{"formula": "Rh4NiPt5", "sg": "P3m1", "case": "on the lattice of Rh4NiCu5", "xc": "HSE06", "computed E_gap [eV]": 0.00}